Computed values

AM05 run on In4Sb3Bi (space group P-43m) finished: softest optical mode frequency at q = 0 (negative if unstable) = 31.37 1/cm
r2SCAN+D3(BJ) run on strontium metavanadate (SrV2O6) (space group C2/m), +0.8% biaxial strain in the (010) plane (remark: without LO-TO splitting) finished: maximum zone-center phonon frequency (no LO-TO splitting) = 929 1/cm
OFR2 run on niobium ruthenium arsenide (NbRuAs) (space group F-43m) finished: formation energy per atom = -0.54 eV atom⁻¹
DFT (r2SCAN) run on BiSbV2O8 (space group P2) finished: density = 4.831 g cm⁻³, average nearest-neighbor distance ⟨d_NN⟩ = 1.767 angstrom, length of lattice vector a = 5.268 angstrom, lattice parameter b = 5.634 angstrom, c = 6.562 angstrom, angle between the a and c axes of the conventional cell = 98.36 °
vdW-DF3-opt1 run on HfIrSn intermetallic (space group F-43m) finished: cell volume per atom = 20.9 Å³ per atom
DFT-PBEsol run on niobium indium carbide MAX phase (remark: without LO-TO splitting) finished: maximum zone-center phonon frequency (no LO-TO splitting) = 651 1/cm
GFN1-xTB (tight binding) run on PbSi3CGe3 (space group Pmm2) finished: softest optical mode frequency at q = 0 (negative if unstable) = 54.02 1/cm
DFT (r2SCAN) run on Ca3SeC3 (space group Cmmm), +1% uniaxial strain along [010] finished: cell volume per atom = 21.2 Å³ per atom
DFT (r2SCAN) run on beryllium mercury zinc selenide (Be2HgZnSe4) (space group P3m1) finished: softest optical mode frequency at q = 0 (negative if unstable) = 23.82 1/cm
revTPSS run on PdPt5Sn2 intermetallic (space group I4/mmm) finished: theoretical band gap E_g = 0.00 eV
PET-OMat-S (machine-learned potential) run on hafnium niobium vanadium nitride (HfNbVN3) (space group P312) finished: cell volume per atom = 10.8 Å³ per atom
G0W0+BSE run on Ga2O3 (space group Pbcn) finished: real part of the complex refractive index at 589 nm with excitonic effects = 2.032 [lab value: Ga2O3 (β, C2/m): refractive index = 1.9 (approximate, near infrared)]
DFT-PBEsol run on ordered In0.5Ga0.5P (space group P3m1), -1.5% uniaxial strain along [1-100] finished: E_strain = 1.805 meV/atom, uniaxial stress (tension positive) = -1.579 GPa
HSEsol run on ZrPdAuZn intermetallic (space group F-43m) finished: theoretical band gap E_g = 0.00 eV
DFT (r2SCAN) run on Co2RhNi3Mg6 (space group Immm), -2% biaxial strain in the (001) plane finished: longest center-to-vertex distance in the Mg coordination polyhedron = 2.637 angstrom, (001) out-of-plane strain = 1.111 %
revTPSS run on PdPtSn2 intermetallic (space group Pmn21) (remark: doubtful: it includes the strain energy of another functional's geometry) finished: formation energy per atom = -0.61 eV atom⁻¹
r2SCAN+D3(BJ) run on Zn3Ga3Si2TaO14 (space group P321) (remark: without LO-TO splitting) finished: maximum zone-center phonon frequency (no LO-TO splitting) = 1026 1/cm
DFT (r2SCAN) run on MgK2ZnH5F (space group I4mm) finished: theoretical band gap E_g = 1.43 eV
DFT (r2SCAN) run on MgHgS2 (space group Pmc21) finished: cell volume per atom = 24.3 Å³ per atom
hybrid DFT (HSE06) run on Cs3F2I (space group P-3m1) finished: theoretical band gap E_g = 4.28 eV
DFT-PBEsol run on SrSnSb2O8 (space group C2/m) finished: cell volume per atom = 15.1 Å³ per atom
DD-PBE0 run on CsMgH2F (space group P4/mmm) finished: theoretical direct band gap = 5.212 eV
SevenNet-l3i5 (machine-learned potential) run on SrCu2Al3 intermetallic (space group P6/mmm) finished: arithmetic mean of the Voigt and Reuss shear moduli = 29.20 GPa, VRH Young's modulus = 77.23 GPa, stiffness matrix element C11 = 105.7 GPa, stiffness matrix element C12 = 51.38 GPa, stiffness matrix element C13 = 57.14 GPa, stiffness matrix element C33 = 110.6 GPa
r2SCAN+D3(BJ)-ATM run on indium gallium aluminum oxide (InGa2AlO6) (space group R-3) finished: softest optical mode frequency at q = 0 (negative if unstable) = 116.8 1/cm, average high-frequency dielectric constant = 3.717, directionally averaged long-wavelength refractive index = 1.928, birefringence n_∥ − n_⊥ relative to the optic axis = -0.153